DFT results

Q: What does r²SCAN+rVV10 give for wurtzite Al<sub>0.75</sub>Sc<sub>0.25</sub>N with 16.7% La on the cation sublattice ((0001) film at +3% biaxial strain, one quasi-random Al28Sc12La8N48 cell) (remark: not checked against measurements)?
A: The cell length a is 3.465 Å and the c lattice parameter is 5.020 Å.

Task: estimate the DFT-LDA result for beryllium-substituted zincblende Al<sub>0.75</sub>Sc<sub>0.25</sub>N with a cation-site dopant fraction of 6.25% balanced by vacancies at 2.08% of the nitrogen positions (stress-free, one quasi-random Al33Sc12Be3N47 cell) (remark: not checked against measurements).
Answer: cell length a 4.431 Å

Q: What does r2SCAN meta-GGA give for layer-ordered wurtzite AlN with B on 16.7% of cation sites, all in every second (0001) cation layer (stress-free, Al40B8N48 cell) (remark: not checked against measurements)?
A: The cell length a is 3.046 Å and the c lattice parameter is 4.835 Å.

Task: estimate the GGA-PBEsol result for wurtzite Al<sub>0.67</sub>Sc<sub>0.33</sub>N with 16.7% Y on the cation sublattice ((0001) film at 0% biaxial strain, one quasi-random Al24Sc16Y8N48 cell) (remark: not checked against measurements).
Answer: cell length a 3.413 Å and c lattice parameter 4.954 Å

Task: estimate the GGA-PBEsol result for rock salt AlN with Sc on 4.17% of the cation sites (stress-free, one quasi-random Al46Sc2N48 cell).
Answer: cell length a 4.068 Å

Q: What does GGA-PBEsol give for Al,Ga-codoped polar orthorhombic (Pca2_1) ZrO<sub>2</sub> with Al on 6.25% and Ga on 6.25% of the cation sites and compensating vacancies on 3.12% of the O sites (stress-free, one quasi-random Zr28Al2Ga2O62 cell) (remark: not checked against measurements; the polar phase is strongly distorted)?
A: The cell length a is 5.247 Å, the lattice parameter b is 5.028 Å and the c lattice parameter is 5.059 Å.

Task: estimate the DFT-LDA result for wurtzite-type GaN with lithium substituted on 12.5% and silicon on 25% of the cation sites (stress-free, one quasi-random Ga30Si12Li6N48 cell) (remark: not checked against measurements).
Answer: cell length a 3.093 Å and c lattice parameter 5.035 Å

Q: What does r²SCAN+rVV10 give for layered hexagonal (held flat) GaN with Y on 50% of the cation sites (stress-free, one quasi-random Ga24Y24N48 cell) (remark: not checked against measurements)?
A: The cell length a is 3.661 Å and the c lattice parameter is 4.840 Å.

Q: What does r2SCAN meta-GGA give for polar orthorhombic (Pca21) Hf<sub>0.5</sub>Zr<sub>0.5</sub>O<sub>2</sub> with Te on 12.5% of the cation sites (stress-free, one quasi-random Hf14Zr14Te4O64 cell) (remark: not checked against measurements)?
A: The cell length a is 5.323 Å, the lattice parameter b is 5.082 Å and the c lattice parameter is 5.093 Å.

Q: What does HSE06 hybrid DFT give for Al,Y-codoped polar orthorhombic (Pca2_1) Hf<sub>0.5</sub>Zr<sub>0.5</sub>O<sub>2</sub> with Al on 6.25% and Y on 6.25% of the cation sites and compensating vacancies on 3.12% of the O sites (stress-free, one quasi-random Hf14Zr14Al2Y2O62 cell) (remark: not checked against measurements)?
A: The cell length a is 5.239 Å, the lattice parameter b is 5.055 Å and the c lattice parameter is 5.071 Å.

Task: estimate the GGA-PBEsol result for Pca2₁ Hf<sub>0.5</sub>Zr<sub>0.5</sub>O<sub>2</sub> with Sc on 12.5% and Ta on 12.5% of the cation sites (stress-free, one quasi-random Hf12Zr12Sc4Ta4O64 cell) (remark: not checked against measurements).
Answer: cell length a 5.222 Å, lattice parameter b 5.005 Å and c lattice parameter 5.035 Å

Q: What does GGA-PBEsol give for a (101)-oriented TiO<sub>2</sub>/ZrO<sub>2</sub> superlattice in the rutile structure (1 and 1 cation planes in turn, stress-free, space group Pc, the ideal rutile cell's axes) (remark: not checked against measurements)?
A: The a-axis length is 4.713 Å, the b is 4.748 Å, the unit cell parameter c is 3.103 Å, the volume per formula unit is 34.72 Å3 and the maximum absolute deviation of the lattice angles α, β, γ from 90° is 0.4 deg.

Q: What does r2SCAN meta-GGA give for zincblende Al<sub>0.75</sub>Sc<sub>0.25</sub>N with 18.8% Ge and 6.25% charge-compensating vacancies on the cation sublattice (stress-free, one quasi-random Al24Sc12Ge9N48 cell) (remark: not checked against measurements)?
A: The cell length a is 4.497 Å.

Q: What does HSE06 hybrid DFT give for polar orthorhombic (Pca21) Hf<sub>0.5</sub>Zr<sub>0.5</sub>O<sub>2</sub> with Ce on 6.25% of the cation sites (stress-free, one quasi-random Hf15Zr15Ce2O64 cell) (remark: not checked against measurements)?
A: The cell length a is 5.276 Å, the lattice parameter b is 5.071 Å and the c lattice parameter is 5.098 Å.

Task: estimate the r2SCAN meta-GGA result for wurtzite GaN with 33.3% Sc on the cation sublattice ((0001) film at +2% biaxial strain, one quasi-random Ga32Sc16N48 cell) (remark: not checked against measurements).
Answer: cell length a 3.371 Å and c lattice parameter 5.095 Å

Q: What does RPBE give for GaN (space group P6<sub>3</sub>mc) (wurtzite structure, under a constant hydrostatic tension of 2 GPa)?
A: The cell length a is 3.259 Å and the unit-cell parameter c is 5.308 Å.